First-principles data

crystal; space group; case; functional; remark; vacuum work function [eV]
SrCoNi2; R-3m; (11-20) facet, 6.0 Å film; mBEEF; -; 3.4
Au6Sn2Bi; C2/c; (001) facet, 7.0 Å film; DFT-HSE06; -; 4.3
MnFe3Co; Imm2; (110) facet, 7.9 Å film; DFT-r2SCAN; doubtful; 5.0
Pd6SiSb2; P-62m; (10-10) surface, 12.1 Å film; DFT-r2SCAN; -; 4.6
Zr2PdNi2; -; (100) film, about 10 Å thick (on the ordered crystal's own axes), with Fe for the outermost Ni; DFT-r2SCAN; doubtful; 3.6
V5Ge; Cmmm; (100) facet, 6.2 Å film; DFT-HSE06; -; 4.9
TiSnPt2Se8; -; Pt-site Al (site 1 of 2) in a sheet, 1 in 6; DFT-HSE06; -; 6.1
YB; Cmcm; (100) surface, 5.3 Å film; DFT (LDA); -; 3.9
Co2AlGe2; -; (0001) film, about 9 Å thick (on the ordered crystal's own axes), with Si for the outermost Ge; rVV10; -; 5.0
manganese monoboride; Cmcm; (001) facet, 13.2 Å film; HSEsol; -; 4.5
SrMoF6; I4/m; (110) facet, 4.3 Å film; DFT-PBEsol; -; 4.3
CoGa2; Cmcm; (010) facet, 12.6 Å film; DFT-r2SCAN; -; 4.0
Mg4Co; C2/c; (001) facet, 15.6 Å film; DFT-HSE06; doubtful; 3.3
Co8Al; I4/mmm; (001) surface, 5.2 Å film; DFT-r2SCAN; -; 4.4
ScIBr; P21/m; sheet, 1 layer; r²SCAN+D3(BJ); -; 3.3
Ru2PtNi; R3m; (11-20) facet, 6.7 Å film; DFT-r2SCAN; -; 4.6
LaNiCuSi2; -; (100) film, about 8 Å thick (on the ordered crystal's own axes), with Au for the outermost Cu; DFT-HSE06; -; 3.9
BaMg5Au2; Immm; (100) facet, 10.8 Å film; DFT-PBEsol; -; 3.3
Hf4PdCu; P4/mmm; (110) surface, 6.7 Å film; r²SCAN+D3(BJ)-ATM; -; 3.9
YSc2Te4; C2/m; (001) facet, 12.8 Å film; r²SCAN+SOC; -; 4.7
LiTaRuSi; F-43m; (110) facet, 14.8 Å film; DFT-PBEsol; -; 3.7
V3Ga2; -; (100) film, about 10 Å thick, with In for the outermost Ga; HISS; -; 4.4
ordered Ta0.5Nb2.5W; I4/mmm; (100) facet, 4.6 Å film; DFT-PBEsol; -; 4.6
Mg2TiAu3; P4/mmm; (110) facet, 4.5 Å film; DFT-HSE06; -; 3.9